a single Ta adatom at a close-packed step of Ni(100); RPBE (remark: the same calculation in r2SCAN+rVV10 missed its lab check on metal adatoms; one such structure, met by chance); atomic adsorption energy with respect to the isolated atom, once incorporated into or reconstructing the surface -7.695 eV
Al/InAs(110) (single adatom, bare surface); r²SCAN+rVV10 (remark: this method missed its lab check on metal adatoms; a lower site may have been missed; one such structure, met by chance); atomic adsorption energy with respect to the isolated atom, once incorporated into or reconstructing the surface -3.224 eV
Cr/GaN(10-10) (single adatom, bare surface); r²SCAN+rVV10 (remark: this method missed its lab check on metal adatoms; a lower site may have been missed; one such structure, met by chance); atomic adsorption energy with respect to the isolated atom, once incorporated into or reconstructing the surface -2.850 eV
individual W adatom on Cu(110) at +3% (tensile) in-plane biaxial strain; r²SCAN+rVV10 (remark: this method missed its lab check on metal adatoms; functionals disagree on its spin; one such structure, met by chance); atomic adsorption energy with respect to the isolated atom, once incorporated into or reconstructing the surface -5.067 eV
Ni/Al(110) (single adatom); r²SCAN+rVV10 (remark: this method missed its lab check on metal adatoms; one such structure, met by chance); atomic adsorption energy with respect to the isolated atom, once incorporated into or reconstructing the surface -5.507 eV